- Co(CH2CHCH2)(CO)3* dissociation into Co(CH2CHCH)(CO)3* and H* on Si-terminated CoSi2(111) with 6.1 preadsorbed Co atoms per nm², in-plane cell area 1.49 nm²: RPBE//rev-vdW-DF2 (remark: further bonds break past the saddle) TS energy vs. gas-phase reactant 0.40 eV
- a CuInP2S6-type monolayer of CuLaP2S6, in a form with no polar shift, on the polar form's lattice: r²SCAN (remark: not checked against measurements) energy measured from the polar state 290.37 meV per 10-atom cell
- inward diffusion of H at the TiN(100) surface, weakest-bound of 7 H adatoms per supercell (9.8 atoms/nm²), from its preferred subsurface site in the top 2.15 Å to its preferred site 2.15 to 4.3 Å below the surface, others still adsorbed: BEEF-vdW on rescaled rev-vdW-DF2 geometries (remark: not checked against measurements; metastable, as a structure with two adatoms bonded lies lower; not the effective barrier, as the route passes a lower minimum that would trap the atom) energy of the saddle point relative to the starting site, without zero-point energy 1.58 eV
- (2×2)-O_fcc/Ir(111) at θ_O = 0.25, N atom (bonded to 2 C and Si, and to Ir of the surface) of intact adsorbed SiH3(NMe2), surface coverage 0.98 nm⁻²: RPBE ΔSCF on r2SCAN+rVV10 geometries (remark: not checked against measurements; at best metastable, as a reacted form is lower) core-level N 1s binding-energy shift (relative to N bonded to 2 C and Si in gaseous SiH3(NMe2), after adding the adsorbate-free surface's work function) 0.33 eV
- 4H-SiC in P63mc, Mg on Si's site next to interstitial F, on the hexagonal site of Si, net spin 0 μB at charge -1 and 1 μB at charge -2, in a metastable form at charge -1: DD-r2SCAN (remark: a lower electronic state was found; one charge is never the lowest (negative U); such values missed their lab check) vertical optical transition energy for electron ionization at q = -2 2.95 eV, photon energy of vertical emission on hole capture at charge -2, if radiative 0.56 eV
- alpha-quartz silicon(IV) oxide in P3_221, no. 154, S_O–Na_i complex, charge 0, spin 1/2, about C1 symmetry, nucleus: S with 2 Si at 2.06 to 2.24 Å and 1 Na at 2.69 Å, part of the defect, 2.24 Å from the atom with the most spin: r2SCAN on HSE06 geometries ³³S nuclear quadrupole coupling constant -18.7 MHz, net unpaired spin inside the atomic Voronoi polyhedron 0.025 electrons
- free-standing slab model of the (011) surface of polar orthorhombic Pmn2_1 HfO2 containing 5 cation layers, indexed on a 3.4 × 5.1 × 3.8 Å cell, with 2 × (O replaced by 2 F) on each face per 43 Å² cell, faces named by its polarization as cut: r2SCAN+rVV10 (remark: not checked against measurements; the film left that phase as it relaxed, and what it became depends on the search; rough, as the bare film leaves this phase) reaction energy ΔE_r of the pristine film with HF, releasing H2O, per O replaced by 2 F (negative if favourable) -2.013 eV
- S adsorbed on clean Ag(111), coverage 1.2 nm⁻², reaction 1/2 S2(g) → S(surface), surface area of 0.86 nm² per cell: r2SCAN+rVV10 (remark: this method missed its lab check) mean ΔE_rxn from zero up to this coverage -1.50 eV
- hydrogen-terminated silicon (100)-(2×1) with one hydrogen atom at each end of every dimer, gain peak (mostly the O-C stretch of CH3 bonded to O) in the infrared difference spectrum (after less before, reacting groups only, field normal to the surface, 20 cm-1 line width) of the step Si-H* + Hf(OMe)4 → Si-Hf(OMe)3* + MeOH, in-plane cell area of 1.2 nm²: r2SCAN+rVV10 (remark: the product may have lower forms) harmonic frequency 1223 cm^-1
- amorphous In-Ga oxide (In:Ga = 1:5), Ga atom (bonded to 4 O; to 5 O without the defect; 2.37 Å from the defect) at an O vacancy (charge 0; the missing O was bonded to 3 Ga; nearest metals Ga at 1.5 Å, Ga at 1.8 Å, Ga at 2.4 Å, Ga at 2.9 Å and In at 3.6 Å): HSE06 on r2SCAN geometries (remark: such values missed their lab check; a learned potential made the glass) nuclear quadrupole coupling constant C_Q of ⁷¹Ga 18.8 MHz
- amorphous In-Zn oxide (In:Zn = 5:1), O atom (bonded to 3 In; to 3 In and 1 Zn without the defect; 3.06 Å from the defect) at interstitial H (charge -1; as H on metal; nearest metals In at 1.9 Å, In at 2.0 Å, Zn at 2.7 Å, In at 2.9 Å and In at 3.5 Å): HSE06 on r2SCAN geometries (remark: such values missed their lab check; a learned potential made the glass; usually not the lowest form at this charge; includes a lasting rearrangement of the glass) ¹⁷O QCC (C_Q) 5.80 MHz
- the aqueous reaction HOCl + GeH(OH)2(SiH3) → HCl + GeH(OH)2(OSiH3), undissociated molecules at 1 mol/L in pure water, no explicit solvent: ωB97M-V/SMD//B3LYP-D4 (remark: checked against only a few measurements) Gibbs free energy of reaction at 25 °C -369.7 kJ mol⁻¹, E_el(products) − E_el(reactants) -374.8 kJ mol⁻¹
- a-Ga2O3, O atom (bonded to 3 Ga; 2.72 Å from the defect) at interstitial H (charge -1; as a hydroxyl; nearest metals Ga at 2.4 Å, Ga at 2.4 Å, Ga at 2.6 Å, Ga at 2.6 Å and Ga at 2.6 Å): r²SCAN (remark: not checked against measurements; a learned potential made the glass; metals trap two of the electrons; includes a lasting rearrangement of the glass; without the cell's charged background, about 0.2 eV higher per unit of positive charge; with the core hole its sign may differ) O 1s binding energy shift in the initial-state approximation, relative to the O mean in the pristine film -0.31 eV, initial-state chemical shift of the O 1s XPS binding energy from the same atom's defect-free value -0.17 eV
- amorphous In-Ga-Zn oxide (In:Ga:Zn = 4:1:1), O atom (bonded to 2 In, 1 Ga and 1 Zn; 2.55 Å from the defect) at an O vacancy (charge +2; the missing O was bonded to 4 In; nearest metals In at 2.0 Å, In at 2.6 Å, In at 2.6 Å, In at 2.7 Å and In at 3.6 Å): r²SCAN (remark: such values missed their lab check; a learned potential made the glass; includes a lasting rearrangement of the glass) ¹⁷O QCC (C_Q) -1.72 MHz, η_Q 0.76
- silicon dangling bond with three silicon neighbors after oxygen addition, close to the interface of Al2O3 with Si(001), depth 0.9 Å in the Si, upper (001) face against Al2O3, interface 1: HSE (remark: one site in one model; shallow levels aren't counted; a lower structure may be missing; the passivant also bonds to other atoms) charge state stable for all Fermi levels in the Si band gap -1 e
- gas-phase reaction WCl4F2 + HF → WCl3F3 + HCl: CCSD(T)//ωB97X-D3(BJ) (remark: the same calculation in ωB97M-V missed its lab check on activation energies; its basis overbinds saddles with such heavy atoms, so the barrier is probably too low) ΔH‡(298 K) relative to separated reactants on the singlet surface 69.9 kJ mol⁻¹
- Os in P63/mmc, free-standing 1.08 nm thick (0001) film, 5 atomic layers, with 7.7 N atoms/nm² adsorbed in an ordered layer on the top face: PBEsol on rescaled r2SCAN geometries N(E_F) per atom of the conductor 0.797 states/(eV atom)
- wurtzite zinc monoxide in P6_3mc, no. 186, Ag_Zn–In_Zn complex, lowest-energy configuration for each charge state: HSE (remark: not checked against measurements) change in defect formation energy at -1.5% volumetric strain under hydrostatic deformation, charge state +1, Fermi level at the VBM 202 meV, change in defect formation energy at +1.5% volumetric strain under hydrostatic deformation, charge state +1, Fermi level at the VBM -197 meV, change in defect formation energy at -2% biaxial strain in the (001) plane for charge state +1, with the Fermi level at the VBM 405 meV, change in defect formation energy at +2% biaxial strain in the (001) plane for charge state +1, with the Fermi level at the VBM -433 meV, formation enthalpy change of the defect in charge state +1 with uniaxial loading along [100] to -1% strain, preferred orientation, Fermi energy at the valence-band edge 54 meV, formation enthalpy change of the defect in charge state +1 with uniaxial loading along [100] to +1% strain, preferred orientation, Fermi energy at the valence-band edge -76 meV
- gas-phase dissociation PdCp2⁻ (rearranged) → PdCp + Cp⁻: ωB97M-V//ωB97X-D3(BJ) (remark: not checked against measurements; a structure keeps a stray imaginary mode) ΔE of dissociation at 0 K 1.95 eV
- bare RuAl(110), ordered monolayer of the phosphonic acid C18H39O3P (R-PO(OH)2 → RPO3H* + ½ H2, R = octadecyl), 3.99 molecules per nm², 1 per cell: optB88-vdW on rev-vdW-DF2 geometries (remark: not checked against measurements; r2SCAN+rVV10's magnetism here may be an artefact) ΔE_rxn per molecule (vs uncoated surface + gas, negative if favourable) -4.07 eV
- FeSi-type RuSi in P213, interstitial Li: r²SCAN (remark: a lower state may be missing) number of unpaired electrons in the +1 charge state 0.0, number of unpaired electrons in the 0 charge state 1, m_loc(Li), q = 0, PAW-sphere projection 0.00 μB
- a 2-atom Ir cluster on Ge(100)-(2×1), with one H on each dimer atom, lowest form found, including any reaction with the surface: rev-vdW-DF2 (remark: the same calculation in r2SCAN+rVV10 missed its lab check; it reacts with the surface, and a lower structure may well be missing) average adatom–adatom binding energy per atom of the cluster, isolated-adatom reference (positive = attractive) 0.37 eV, ΔE per atom relative to bulk metal 1.10 eV
- Ni atom inserted into amorphous TiSi2O6, averaged over the lowest-energy site in each cell: r2SCAN+rVV10 on r2SCAN geometries (remark: not checked against measurements; a learned potential made the glass; charge or spin leaves the guest in some cells; an electronic state is unsure; inside a band) (+3/+2) thermodynamic transition level above the valence band edge -0.55 eV
- LaAlO3 (amorphous), reaction La-O + CH3OH → La-OCH3 + H-O of one molecule with one La-O bond, bond length 2.68 Å (representative site), attacked La bonded to 6 O, leaving O bonded to 1 Al and 3 La, angles to the bond 92°, 100° and 141°, precursor state with the molecule alongside: r2SCAN+rVV10 (remark: a learned potential made the glass; other bonds change too) d(La–O) between the attacked and leaving atoms 2.70 Å, La(attacked)–O(molecule) distance 2.59 Å, interatomic distance between the reacting molecule's O and the migrating H 1.01 Å, internuclear distance r from the migrating H to the leaving-group O 3.28 Å
- amorphous In-Ga-Zn-O (In:Ga:Zn = 1:1:2), O atom (bonded to 1 In, 1 Ga and 2 Zn at 1.84 to 2.21 Å), quenched, defect-free, sample ID 8: LAK on r2SCAN geometries (remark: such values missed their lab check; a learned potential made the glass) ¹⁷O QCC (C_Q) 3.55 MHz
- bixbyite diindium trioxide in Ia-3, no. 206, N_O–Zr_In complex, charge 0, C1 symmetry, atom: the defect's N, with 1 Zr and 3 In as neighbours: r²SCAN Einstein frequency along the stiffest axis (all other atoms fixed) 654 cm^-1, single-atom vibrational frequency along the axis of intermediate stiffness with all other atoms frozen 519 cm^-1, lowest vibrational wavenumber from the single-atom partial Hessian (all other atoms frozen) 465 cm^-1
- w-aluminium nitride, B_Al–Ca_Al complex, +1 charge state, S = 1, near-C1 symmetry: DD-PBE0 on HSE06 geometries summed spin population Σρ(Al) 0.01 electrons, summed spin population Σρ(B) 0.00 electrons, summed spin population Σρ(Ca) 0.05 electrons, summed spin population Σρ(N) 1.95 electrons
- ordered Hf0.5Zr0.5O2 in Pc, no. 7, S_O, O site, 1 Hf + 2 Zr neighbours at a mean 2.11 Å, net moment 0 μB at charge 0 and 1 μB at charge -1, metastable form at charge 0: HISS (remark: such values missed their lab check) reorganisation energy λ for q = 0, starting at the q = -1 equilibrium geometry 0.91 eV, S_HR in charge state 0, from the geometry of charge state -1 18, ħΩ (charge 0, 0/-1 configuration coordinate) 42 meV, ħΩ (charge -1, 0/-1 configuration coordinate) 37 meV
- 2H-MoS2 (P63/mmc) with N on 1.56% of the S sites (5.8×10²⁰ cm⁻³), bulk layered crystal, periodic array of neutral dopants, at the undoped r2SCAN+rVV10 lattice, no spin-orbit coupling: LAK on r2SCAN+rVV10 geometries (remark: not checked against measurements) Bloch spectral weight of the unfolded band at the Fermi level E_F 51 %, proportion of the band's wavefunction weight on N sites at E = E_F 9.7 %, projected weight of the undoped band on the atom to be replaced, at the Fermi surface 0.5 %
- alpha-aluminum(III) oxide, Rh_i, 0 charge state, S = 1/2, symmetry close to C1: PBEsol on HSE06 geometries summed spin population Σρ(Al) -0.01 electrons, summed spin population Σρ(O) 0.27 electrons, summed spin population Σρ(Rh) 0.74 electrons
- InGaZnO4 (R3m) with Lu on 11.1% of the Ga sites (1.4×10²¹ cm⁻³), crystal with Ga and Zn in separate layers, periodic array of neutral dopants, at the undoped r2SCAN lattice, no spin-orbit coupling: LAK on r2SCAN geometries (remark: the same calculation in HSE06 missed its lab check) theoretical bandgap shift upon doping, measured between the host-like band edges 0.100 eV
- Rh(111) (clean surface), ordered monolayer of the alcohol C8H18O (R-OH → RO* + ½ H2, R = octyl), 4.6 molecules per square nanometre, with 2 in the computational cell: optB88-vdW on rev-vdW-DF2 geometries (remark: not checked against measurements) ΔE_rxn per molecule (vs uncoated surface + gas, negative if favourable) -1.20 eV